Calculated properties

Within r2SCAN meta-GGA, the Pd6Si (310) surface (space group Cmcm, #63) is found to have a surface energy of 1.53 J/m2.
Within the study of a defect (r2SCAN, against HSE06's band edges), gallium on the silicon site in SnZn2SiP4 (space group I-4, #82) is found to have a defect's formation energy in mid-gap, under the growth that favours it of 0.01 eV and a defect's formation energy in mid-gap on its cheapest site, under the growth that favours it of 0.01 eV.
Within r2SCAN meta-GGA, Bi6Ni10Sr (space group Pnma, #62) is found to have a formation energy of 0.07 eV/atom.
the Al3CuSc3Ge2 (21-30) surface (space group P-62m, #189) was studied in r2SCAN meta-GGA, where its surface energy equals 1.34 J/m2.